| Crystal | Space group | System | Method | Remark | Result |
|---|---|---|---|---|---|
| rock-salt MgSe | Fm-3m | +1.2% biaxial strain in the (111) plane | DFT-PBEsol | - | E_strain 2.358 meV/atom; average of the two in-plane principal stresses (tension taken as positive) 1.580 GPa |
| MgAgSb | F-43m | +1.2% biaxial strain in the (001) plane | MACE-MPA-0 (machine-learned potential) | - | E_strain 0.907 meV/atom; average of the two in-plane principal stresses (tension taken as positive) 0.508 GPa |
| monoclinic Hf3Zr3CN5 | No. 8 | uniaxial strain ∥ [100]: +3%, transverse dimensions constant | PET-MAD-S 1.6 (machine-learned potential) | - | E_strain 15.43 meV/atom; tension-positive uniaxial stress 13.46 GPa |
| WMoO6 | Pmm2 | +2.4% biaxial strain in the (001) plane, other dimensions held | PET-OMat-S (machine-learned potential) | - | E_strain 25.09 meV/atom; average of the two in-plane principal stresses (tension taken as positive) 11.15 GPa |
| Sn3GeS8 | - | free-standing 2D crystal, uniaxially strained by +2% along a shortest lattice vector | DFT-PBE | - | E_strain 3.050 meV/atom; 2D uniaxial stress σ (positive in tension) 1.225 N/m |
| BiNbSe4 | - | free-standing 2D crystal, uniaxially strained in-plane by +0.75%, normal to a shortest lattice vector | DFT (LDA) | - | E_strain 0.319 meV/atom; 2D uniaxial stress σ (positive in tension) 0.467 N/m |
| monoclinic Ga3AlO6 | No. 8 | uniaxial strain ε = -2% along [001] | DFT-PBEsol | - | E_strain 3.110 meV/atom; tension-positive uniaxial stress -4.655 GPa |
| rhombohedral MgSiN2 | No. 160 | +3% equibiaxial strain in (0001) | DFT-PBE | - | E_strain 21.49 meV/atom; average of the two in-plane principal stresses (tension taken as positive) 9.920 GPa |
| tetragonal Ga3B2N5 | No. 119 | under +3% shear between [001] and [110] | SevenNet-l3i5 (machine-learned potential) | - | E_strain 3.896 meV/atom; τ 4.533 GPa |
| monoclinic Si3Ge3N8 | No. 9 | under +1.8% shear between [001] and [010] | r2SCAN+rVV10 | - | E_strain 1.337 meV/atom; τ 2.095 GPa |
| wurtzite GaN | - | uniaxial strain ∥ [0001]: +2%, transverse dimensions constant | DFT-PBEsol | - | E_strain 5.146 meV/atom; tension-positive uniaxial stress 7.404 GPa |
| tetragonal Ru2HgSi | No. 123 | uniaxial strain ε = -1.2% along [110] | PET-MAD-S 1.6 (machine-learned potential) | - | E_strain 1.093 meV/atom; tension-positive uniaxial stress -2.119 GPa |
| hexagonal Zr3Fe4Sb2 | No. 189 | uniaxial strain ε = +4.5% along [11-20] | DFT-PBE | - | E_strain 14.03 meV/atom; tension-positive uniaxial stress 5.508 GPa |
| MgZnSi2N4 | Pc | +5.4% shear strain between [010] and [001] | PBE+D4 | doubtful: it includes the strain energy of another functional's geometry | E_strain 10.54 meV/atom |
| HfTiSi4 | Amm2 | +2% uniaxial strain along [001], other dimensions held | SevenNet-0 (machine-learned potential) | - | E_strain 2.686 meV/atom; tension-positive uniaxial stress 2.777 GPa |
| rhombohedral TlGaSeTe | No. 160 | under +1.2% shear between [1-100] and [0001] | optB88-vdW | doubtful: it includes the strain energy of another functional's geometry | E_strain 0.195 meV/atom |